First-principles data

We ran r2SCAN+U+rVV10 on trigonal MgNi2F6(10-11) (space group No. 162) and found that its surface energy is 0.9 J/m2.
We ran DFT-r2SCAN on a neutral Cu vacancy in Rb3Cu3W2S7 (space group P21) (Cu-rich) and found that its defect formation energy is 1.3 eV.